crystal & space group & system & theory & remark & result \\
\hline
reaction Ni(acac)* → Ni* + acac* on Si-terminated NiSi2(111) & - & acac: acetylacetonate & r²SCAN+rVV10//rev-vdW-DF2 & the same calculation in rev-vdW-DF2 missed its lab check & activation barrier from the adsorbed reactant 0.28 eV \\
thermal ALD of MoSi₂ with MoI₄ precursor followed by Si₃H₈ co-reactant on MoSi₂(101̄1) (hexagonal phase, Si termination) & - & doses: 10 Pa for 2 s then 100 Pa for 10 s, with 5 s purges & a mean-field microkinetic model on rev-vdW-DF2 (worse than guessing on published processes) & this model missed its lab check; growth from the precursor alone may be false; whether it grows is reversed if a metal atom can join or leave the film with one halogen; saturation is unsure, as dense layers rebuild the surface; unlimited, CVD-like growth from an endless supply of gas, with solid MoI2 favoured; the amount may depend on the film's assumed reach & net Mo growth per cycle (200 °C) 20 atoms/nm²; net Si growth per cycle (200 °C) 40 atoms/nm² \\
Si & - & (Ga(Si) + Au(Si)) complex, charge +1, spin 1/2, about Cs symmetry, nucleus: Si with 4 Si at 2.33 to 2.36 Å, 6.14 Å from the atom with the most spin, mean of 2 alike & HSE06 hybrid DFT & the isotropic part lacks core polarization & principal ²⁹Si hyperfine value (smallest in size) -3.70 MHz; principal ²⁹Si hyperfine value (middle in size) -4.53 MHz; principal ²⁹Si hyperfine value (largest in size) -16.4 MHz \\
a-InGaZnO (In:Ga:Zn = 5:1:6) & - & 6 Ga atoms, pristine structure from quench run 6 & r2SCAN meta-GGA & not checked against measurements; a learned potential made the glass & standard deviation over atoms of the initial-state Ga 1s shift 0.14 eV; lowest initial-state Ga 1s binding-energy shift (relative to their mean) -0.23 eV; highest initial-state Ga 1s binding-energy shift (relative to their mean) 0.25 eV \\
BN & F-43m & interstitial Pt & r2SCAN meta-GGA & the spin is unsure; a lower state may be missing & unpaired electrons (charge +2) 0.0 \\
bimolecular oxidative-addition reaction between CoH(PF₃)₃(g) and NH₃(g) producing CoH₂(NH₂)(PF₃)₃(g) & - & - & ωB97X-D3(BJ) & - & Hirshfeld charge on the Co in the first reactant -0.18 e; N-H distance (reacting bond in the second reactant) 1.01 Å; N-H Mayer bond order (reacting bond in the second reactant) 1.00; Hirshfeld charge on the N in the second reactant -0.33 e \\
clean Ru(0001) & - & ordered monolayer of the carboxylic acid C7H5F9O2 (R-COOH → RCOO* + ½ H2, R = 1H,1H,2H,2H-perfluorohexyl), 2.27 molecules/nm², 1 per cell & r²SCAN+rVV10 on rev-vdW-DF2 geometries & this kind of calculation missed its lab check; such changes were mostly too negative & change in work function on coating -0.75 eV \\
amorphous phase of TiSi₂O₆ & - & one Kr atom, at one cell's bottleneck, in a ring of 3 Ti, 4 Si and 7 O atoms, centred 2.19 Å from the nearest atom of the undisturbed glass, closest contact Kr to O 2.66 Å & r²SCAN+rVV10 & not checked against measurements; a learned potential made the glass & barrier to permeation (highest point of the easiest path through the glass, relative to the free gas) 2.04 eV; zero-point correction to the barrier to permeation 0.02 eV \\
4H-SiC(0001), with one OH on each top Si atom & - & ordered monolayer of the aminosilane C10H12F5NSi (O-H* + R-SiMe2(NMe2) → O-SiMe2R* + HNMe2, R = pentafluorophenyl), 2.44 molecules per nm², 1 per cell & optB88-vdW on rev-vdW-DF2 geometries & not checked against measurements; on the hexagonally stacked one of this polytype's two terraces & reaction energy per molecule (from the uncoated surface and the gas, negative if favourable) -0.02 eV \\
near-interfacial O_i defect in an a-Al₂O₃/a-SiO₂ stack & - & amorphous Al₂O₃ layer, 5.5 Å away from interface 2, bonded to 1 oxygen when the charge is +2 and to 2 aluminum when it is -2, Fermi level at the top of the valence band of amorphous Al₂O₃, with respect to O₂ molecules & HISS & one site in one model; not converged with the cell's size; an unsure charge correction; not checked against measurements & formation energy (charge +2) -2.78 eV \\
interstitial H in amorphous In2O3 (in cells of 150 atoms) & - & 150-atom supercell, sample 1 & HISS & a learned potential made the glass; the activation energy is too high, to judge by measurements on In-Ga-Zn oxides & long-range migration barrier from the deepest site (charge +1) 1.33 eV \\
gas-phase protolysis MnCp2 + HCl → MnCpCl + CpH & - & - & PBE0-D3(BJ)//ωB97X-D3(BJ) & the same calculation in ωB97M-V missed its lab check on transition metals' reaction enthalpies; a ground state's spin is unsure & reaction enthalpy at 298 K -54.3 kJ/mol \\
amorphous-phase Al₂O₃ with a clean, unfunctionalized surface & - & etch step *AlCl2 + HCl(g) → *AlCl2-Cl + H (on 1 O) (HCl splitting its H-Cl bond; once the site has reacted with 2 HCl), at a site with one Al that starts bonded to O at 1.84, O at 1.87, O at 1.90, Cl at 2.12 and Cl at 2.39 Å, 1.11 nm² cell & r²SCAN+rVV10 & one patch of a glass that a learned potential made & highest occupied level of the slab (before the step, relative to vacuum) -7.62 eV; lowest unoccupied level of the slab (before the step, relative to vacuum) -3.87 eV; change in the cell's outward dipole (at the transition state, from the surface before the step) -0.18 e Å \\
layered hexagonal (held flat) GaN with Li on 16.7% of the cation sites and Ta on 16.7% of the cation sites & - & stress-free, one quasi-random Ga32Li8Ta8N48 cell & r²SCAN+rVV10 & - & mean Bader charge of Ga 1.69 e; mean Bader charge of Li 0.88 e; mean Bader charge of Ta 2.54 e; mean Bader charge of N -1.69 e \\
clean monoclinic HfO₂(001) & - & ordered monolayer of the carboxylic acid C12H22O2 (R-COOH → RCOO* + H*, R = undec-10-enyl, H* on a surface anion), 3.79 molecules/nm², 1 per cell & r²SCAN+rVV10 on rev-vdW-DF2 geometries & this kind of calculation missed its lab check; such changes were mostly too negative; the surface may rebuild to a lower form; includes a rearrangement of the surface & change in work function on coating (the step in the vacuum level, with no band bending) -1.63 eV \\
the aqueous oxidation of the In-As bond of In(OH)2(H2O)-AsH2 (a cluster model of InAs) by H2O2 & - & 4 further explicit waters, etchant at 1 mol/L, multistep oxidation & ωB97M-V/C-PCM//B3LYP-D4 & this method missed its lab check; probably too high, as this functional overestimates saddles with a long O-O bond; includes the metal's uptake of water; the metal may hold too few waters & Gibbs energy of the first transition state relative to the separated reactants (As-O forms, O-O breaks and 2 H transfers, 25 °C) 94.7 kJ/mol \\
Ni2Si & Pnma & interstitial C next to a vacancy of Ni, vacancy on the 4c Ni site whose nearest neighbor is Si at 2.32 Å & r2SCAN meta-GGA & not checked against measurements & formation energy relative to that of C's most stable site (extreme Ni-rich limit, where a native defect costs no energy) 1.92 eV; formation energy relative to that of C's most stable site (extreme Si-rich limit, where a native defect costs no energy) 0.11 eV; formation energy relative to that of C's most stable site (chemical potentials midway between their two extremes) 0.40 eV \\
the reaction H2O* + O* → 2 OH* on Al/Cu-terminated η2-CuAl(001) (axes b < c < a) & - & - & r²SCAN+rVV10//rev-vdW-DF2 & not checked against measurements & reaction energy (each species adsorbed separately) -0.82 eV \\
NO on α-cristobalite SiO₂ (101) with 4.9 F per square nanometre & - & undissociated, 0.61 molecules/nm² & r²SCAN+rVV10 & - & shortest nonbonded distance from adsorbate N to surface Si 3.40 Å; largest change in N-O bond length on adsorption -0.001 Å \\
InSb & - & point defect Bi(Sb), at the chemical-potential limit giving the lowest formation energy, Δμ(Bi) = 0 eV, Δμ(Sb) = -0.33 eV (elemental references) & r²SCAN+rVV10 with HSE06 band edges & an unsure finite-size correction; not checked against measurements & formation energy with Fermi level at valence band top (charge 0) 0.03 eV; formation energy with Fermi level in mid gap 0.03 eV \\
bare Au(111) & - & ordered monolayer of the amine C8H19N (R-NH2 → RNH2*, R = octyl) & r²SCAN+rVV10 on rev-vdW-DF2 geometries & this kind of calculation missed its lab check; without the herringbone reconstruction; at one density or more, not every molecule is bonded to the surface & packing density with the lowest energy per molecule (out of 3.92, 4.58 and 5.49) 3.92 molecules/nm² \\
gas-phase reaction Mo(CO)5 + Si(NH2)4 → MoH(NHSi(NH2)3)(CO)5 & - & second reactant: a molecular model of an amino group; surface modeled: silicon nitride & PBE0-D3(BJ)//ωB97X-D3(BJ) & not checked against measurements; the pair has a much lower bound form, so the molecule may stay on the site instead; the path may end in a higher isomer of the product & reaction enthalpy at 298 K 42.2 kJ/mol \\
an extra K atom in amorphous Ta3N5 & - & charge +1, mean over cells & PBEsol on r²SCAN geometries & not checked against measurements; a learned potential made the glass; a lower path may be missing; the glass settles at the lowest site, which raises the barrier & barrier to migrate 10 Å from its lowest site 5.38 eV \\
PbF₂ (β polymorph), (111) surface & - & reaction Pb* + 2 F* + HI(g) → Pb vacancy + PbFI(g) + HF(g) at a top Pb atom (originally bonded to 7 F), simulation cell with a 1.35 nm² cross-section parallel to the surface & r²SCAN+rVV10 & this method missed its lab check on which materials etch; may include a rearrangement of the surface; the vacancy's form may be peculiar to r2SCAN+rVV10 & overall reaction energy per atom removed 2.19 eV \\